Computed values

Task: estimate the r2SCAN meta-GGA result for Mn substituting for Al at the coincidence interface of Al-terminated θ-CuAl2(001) with Ti(0001) (ground-state site, 1 solute atom / 1.08 nm², 3:15 surface-cell match, in-plane rotation 15°, strain in Ti 0.1% and -3.6%) (remark: an idealized interface, with no sites tried inside the Ti; the partner has distorted; the host has moments that may be an artifact; the interface was relaxed in a higher electronic state).
Answer: distance from the Mn solute to the nearest Cu atom 2.61 angstrom, distance from the Mn solute to the nearest Al atom 2.69 angstrom, Hirshfeld magnetic moment of the Mn solute 3.77 Bohr magnetons and volume of the Voronoi polyhedron around the Mn solute 15.6 Å³